First-principles data

Calculations on a pair of neutral Sc and W atoms in vacuum (lowest potential curve found, separated-atom asymptote set to zero) with scalar-relativistic PBE0 (remark: not checked against measurements; lacks spin-orbit coupling, which matters here) yield a V(r = 1.6 Å) of 4.686 eV, a V(r = 1.8 Å) of 0.017 eV and a V(r = 2 Å) of -1.297 eV.
With scalar-relativistic PBE0, we obtain for an isolated pair of neutral B and Ba atoms (lowest electronic state found, relative to the separate atoms) (remark: not checked against measurements) a V(r = 1.6 Å) of 4.364 eV, a V(r = 1.8 Å) of 1.127 eV, a V(r = 2 Å) of -0.450 eV and a V(r = 2.2 Å) of -1.362 eV.
Calculations on a pair of neutral C and Ni atoms in vacuum (lowest potential curve found, separated-atom asymptote set to zero) with scalar-relativistic r2SCAN (remark: not checked against measurements) yield a V(r = 1.4 Å) of -3.102 eV.
Calculations on a pair of neutral Na and Zn atoms in vacuum (lowest potential curve found, separated-atom asymptote set to zero) with scalar-relativistic PBE0 (remark: not checked against measurements) yield a V(r = 0.45 Å) of 892.5 eV, a V(r = 0.5 Å) of 655.7 eV, a V(r = 0.6 Å) of 376.9 eV, a V(r = 0.7 Å) of 231.6 eV, a V(r = 0.8 Å) of 143.3 eV and a V(r = 0.9 Å) of 87.37 eV.
With scalar-relativistic MP2, we obtain for a pair of neutral Li and Si atoms in vacuum (lowest potential curve found, separated-atom asymptote set to zero) (remark: not checked against measurements) a V(r = 0.25 Å) of 697.2 eV, a V(r = 0.3 Å) of 500.8 eV, a V(r = 0.35 Å) of 371.6 eV, a V(r = 0.4 Å) of 277.3 eV, a V(r = 0.45 Å) of 207.6 eV and a V(r = 0.5 Å) of 156.4 eV.
Calculations on a pair of neutral Sc and Y atoms in vacuum (lowest potential curve found, separated-atom asymptote set to zero) with scalar-relativistic CCSD(T) (remark: not checked against measurements) yield a V(r = 1.5 Å) of 17.32 eV, a V(r = 1.6 Å) of 11.46 eV, a V(r = 1.8 Å) of 4.441 eV, a V(r = 2 Å) of 1.477 eV and a V(r = 2.2 Å) of 0.391 eV.
With scalar-relativistic LDA, we obtain for an isolated pair of neutral H and Kr atoms (lowest electronic state found, relative to the separate atoms) (remark: not checked against measurements) a V(r = 0.05 Å) of 6967.4 eV, a V(r = 0.07 Å) of 4367.1 eV, a V(r = 0.1 Å) of 2564.9 eV, a V(r = 0.125 Å) of 1790.0 eV, a V(r = 0.15 Å) of 1303.6 eV and a V(r = 0.2 Å) of 749.5 eV.
Calculations on a pair of neutral Sc and As atoms in vacuum (lowest potential curve found, separated-atom asymptote set to zero) with scalar-relativistic ωB97M-V (remark: not checked against measurements) yield a V(r = 0.25 Å) of 7591.7 eV, a V(r = 0.3 Å) of 4930.0 eV, a V(r = 0.35 Å) of 3389.7 eV, a V(r = 0.4 Å) of 2430.6 eV, a V(r = 0.45 Å) of 1723.9 eV and a V(r = 0.5 Å) of 1230.8 eV.
With scalar-relativistic MP2, we obtain for an isolated pair of neutral Mg and La atoms (lowest electronic state found, relative to the separate atoms) (remark: not checked against measurements; less sure, as one determinant describes the pair poorly) a V(r = 2.4 Å) of 1.399 eV.
Calculations on a pair of neutral Sb and Ta atoms in vacuum (lowest potential curve found, separated-atom asymptote set to zero) with scalar-relativistic LDA (remark: not checked against measurements) yield a V(r = 0.9 Å) of 443.1 eV and a V(r = 1 Å) of 280.7 eV.
With scalar-relativistic Hartree-Fock, we obtain for a pair of neutral S and Ge atoms in vacuum (lowest potential curve found, separated-atom asymptote set to zero) (remark: not checked against measurements) a V(r = 0.5 Å) of 1017.7 eV, a V(r = 0.6 Å) of 563.6 eV, a V(r = 0.7 Å) of 320.0 eV, a V(r = 0.8 Å) of 193.6 eV, a V(r = 0.9 Å) of 123.6 eV and a V(r = 1 Å) of 81.08 eV.
With scalar-relativistic CCSD(T), we obtain for a pair of neutral Cl and K atoms in vacuum (lowest potential curve found, separated-atom asymptote set to zero) (remark: not checked against measurements) a V(r = 0.45 Å) of 1019.9 eV, a V(r = 0.5 Å) of 770.4 eV, a V(r = 0.6 Å) of 473.3 eV, a V(r = 0.7 Å) of 313.4 eV, a V(r = 0.8 Å) of 208.1 eV and a V(r = 0.9 Å) of 135.4 eV.
Calculations on a pair of neutral C and Hg atoms in vacuum (lowest potential curve found, separated-atom asymptote set to zero) with scalar-relativistic MP2 (remark: not checked against measurements) yield a V(r = 1.8 Å) of 0.180 eV and a V(r = 2 Å) of -0.308 eV.
Calculations on a pair of neutral Ca and Cd atoms in vacuum (lowest potential curve found, separated-atom asymptote set to zero) with scalar-relativistic CCSD(T) (remark: not checked against measurements) yield a V(r = 0.3 Å) of 6615.2 eV, a V(r = 0.35 Å) of 4453.3 eV, a V(r = 0.4 Å) of 3124.2 eV, a V(r = 0.45 Å) of 2264.9 eV, a V(r = 0.5 Å) of 1685.8 eV and a V(r = 0.6 Å) of 984.6 eV.
With scalar-relativistic Hartree-Fock, we obtain for an isolated pair of neutral Ne and P atoms (lowest electronic state found, relative to the separate atoms) (remark: not checked against measurements) a V(r = 0.8 Å) of 87.87 eV, a V(r = 0.9 Å) of 52.69 eV, a V(r = 1 Å) of 32.79 eV, a V(r = 1.1 Å) of 21.27 eV, a V(r = 1.2 Å) of 14.43 eV and a V(r = 1.3 Å) of 10.27 eV.
Calculations on a pair of neutral Se and Sb atoms in vacuum (lowest potential curve found, separated-atom asymptote set to zero) with scalar-relativistic ωB97M-V (remark: not checked against measurements) yield a V(r = 2.2 Å) of -2.768 eV.